First-principles data

crystal	symmetry	case	theory	remark	result	experiment
Sc6PtSn2 intermetallic	P31m	Sb_{Sn}, substituted fraction x = 1/12	DFT (r2SCAN)	-	substitution energy -0.62 eV	-
hafnium niobium tin sulfide HfNbSn2S8	-	two-dimensional structure	SOGGA	-	near-Fermi-level density of states (DOS, window half-width ≈ 0.4 eV) 0.264 states/eV per atom	-
yttrium nitride Y3N2	R-3m	C_{i}^{×}, supercell of 35 atoms, under nitrogen-rich conditions	r2SCAN-L	doubtful: it includes the strain energy of another functional's geometry	formation energy -0.97 eV	-
vanadium gallium germanide V5GaGe2	I4/mcm	-	PET-MAD-S 1.6 (machine-learned potential)	-	ΔHf -0.41 eV atom⁻¹	-
strontium copper bismuth selenide SrCuBiSe3	P2_1/m	(0 1 0) slab, 4.1 Å slab	HISS+SOC	-	ionization potential (IP) 5.42 eV	-
Ti3Rh4Au intermetallic	R-3m	-	HISS	-	near-Fermi-level density of states (DOS, window half-width ≈ 0.2 eV) 0.376 states/eV per atom	-
Rb2Pt4Se3S3	P1	-	DFT-PBEsol	-	calculated energy band gap 0.94 eV	-
lutetium aluminum fluoride LuAlF6	Fm-3m	-	SevenNet-0 (machine-learned potential)	-	polycrystalline P-wave velocity 6.170 km s⁻¹; polycrystalline transverse sound velocity 3.333 km s⁻¹; θD from the mean sound velocity 445.5 K	-
2H-WSe2	-	C_{Se}, substituted fraction x = 1/16	r2SCAN0	-	calculated largest gap near EF 0.833 eV; calculated HOMO-LUMO gap 0.833 eV	undoped WSe2 (P63/mmc): band gap = 1.22 eV (indirect)
Li2PbGeCl6	R3	Ni substituting for Li (site 1 of 2), 1 in 6	MACE-MPA-0 (machine-learned potential)	-	substitution energy 3.62 eV	-
SrNi2Al9	P6/mmm	Cu substituting for Ni, 1 in 12	DFT (LDA)	doubtful: it includes the strain energy of another functional's geometry	substitution energy 1.62 eV	-
calcium tungsten oxide CaWO4	I4_1/a	Sc_{W}, substituted fraction x = 1/8	DFT (LDA)	doubtful: it includes the strain energy of another functional's geometry	substitution energy 5.16 eV	-
double perovskite RuLa2NaO6	-	Re_{Ru}, substituted fraction x = 1/4	r2SCAN+rVV10	not the ground state	total magnetization of the cell 7 Bohr magnetons; maximum atom-resolved spin moment 1.698 Bohr magnetons	-
Mo4Rh5Zn	P4/mmm	(110) surface, 7.7 Å film	DFT (r2SCAN)	-	calculated energy band gap 0.00 eV	-
MgZrRhZn intermetallic	F-43m	-	DFT-PBEsol	-	near-Fermi-level density of states (DOS, window half-width ≈ 0.2 eV) 0.700 states/eV per atom; average Fermi velocity 4.151 10⁵ m/s; VRH shear modulus G 43.01 GPa; E_VRH 115.8 GPa; elastic stiffness constant C11 159.9 GPa; elastic stiffness constant C12 108.4 GPa	-
mercury selenide HgSe	Pmmn	(1 0 0) slab, 8.7 Å slab	hybrid DFT (HSE06)	doubtful: it includes the strain energy of another functional's geometry	E_surf 0.14 J m⁻²	-
gallium sulfide GaS2	P-1	two-dimensional structure, number of layers: 2	HISS	-	electron effective mass m* 0.35 m₀	-
hafnium zirconium chromium nitride HfZr2Cr2N5	C2/m	-	hybrid DFT (HSE06)	-	near-Fermi-level density of states (DOS, window half-width ≈ 0.2 eV) 0.208 states/eV per atom; electron spin polarization in an energy window around EF -0.14 %; maximum atom-resolved spin moment 2.779 Bohr magnetons	-
ZrPtSe2Te2	Cm	sheet, 2 layers	rev-vdW-DF2	-	calculated energy band gap 0.00 eV	-
molybdenum carbide Mo2C	R-3m	(11-20) slab, 7.4 Å slab	PET-OMat-S (machine-learned potential)	-	E_surf 2.89 J m⁻²	-
NbW intermetallic	Cmmm	(0 1 0) slab, 4.5 Å slab	DFT (r2SCAN)	-	E_surf 2.82 J m⁻²	-
TlAsS2	P-1	sheet, 1 layer	hybrid DFT (HSE06)	-	ionization potential (IP) 5.38 eV	-
Ba3PbCu4Te8	I4mm	-	hybrid DFT (HSE06)	-	calculated energy band gap 0.00 eV	-
VMo11 intermetallic	-	(001) slab, parent-cubic {110} orientation, thickness of about 13 Å, with replacement of the outermost molybdenum by tungsten	DFT (r2SCAN)	doubtful	near-Fermi-level density of states (DOS, window half-width ≈ 0.2 eV) 0.664 states/eV per atom	-
scandium copper silicide Sc2CuSi3	Fmmm	Zn_{Cu}, substituted fraction x = 1/6	DFT (r2SCAN)	-	substitution energy 0.66 eV	-
SrPdNiAl5	Imm2	(100) surface, 10.1 Å film	r2SCAN+rVV10	-	vacuum work function 4.06 eV	-
Au2Zn2In intermetallic	I4/mmm	Au_{Zn}^{×}, 25-atom host supercell	DFT (r2SCAN)	-	average outward displacement of the defect's nearest neighbors 0.082 angstrom; displacement d_max of the most displaced host atom 0.215 angstrom	-
Fe5CoPdPt3 intermetallic	Pmm2	-	EAM (force field)	-	polycrystalline transverse sound velocity 1.898 km s⁻¹; θD from the mean sound velocity 274.4 K	-
Au15AgIn4 intermetallic	P4/mmm	Vac_{In}^{×} (site 2 of 2), 40-atom host supercell	r2SCAN+SOC	-	near-Fermi-level density of states (DOS, window half-width ≈ 0.4 eV) 0.327 states/eV per atom	-
Lu2Cu2In intermetallic	P4/mbm	-	DFT-PBEsol	-	cell volume per atom 19.2 A^3/atom	-
CoNiCu3	R3m	(11-20) surface, 3.7 Å film	DFT-PBEsol	-	vacuum work function 4.58 eV	-
titanium tin nitride Ti2SnN	P6_3/mmc	(11-20) slab, 6.3 Å slab	hybrid DFT (HSE06)	-	calculated energy band gap 0.00 eV	-